Computed values

O vacancy close to the Si(001)/HfSiO4 interface, d = 0.7 Å into a-HfSiO4 from the lower Si(001) interface (interface 2), site bonded to 2×Hf + 1×Si by hybrid DFT (HSE06) (remark: one site in one model; a metastable level; not converged with the cell's size; a lower structure may be missing; this method missed its lab check; includes rebonding) -> vertical charge transition level above the Si VBM (charge +2 → +1) 0.81 eV, Franck-Condon shift in the final state of the +2 → +1 charge transition 0.66 eV, total mass-weighted displacement, +2/+1 6.3 amu^½ Å
silicon vacancy (V_Si) in the vicinity of the Si(001)-Si4O5N2 interface, 7.7 Å into the Si from interface 1, at a site bonded to 4 Si by hybrid DFT (HSE06) (remark: one site in one model; one charge is only metastable; a nearby site is lower; a lower state of another sort isn't counted; this method missed its lab check) -> vertical charge transition level above the Si VBM (charge +2 → +1) -0.01 eV, Franck-Condon shift in the final state of the +2 → +1 charge transition 0.17 eV, vertical charge transition level above the Si VBM (charge +1 → +2) -0.36 eV, Franck-Condon shift in the final state of the +1 → +2 charge transition 0.18 eV, total mass-weighted displacement, +2/+1 2.0 amu^½ Å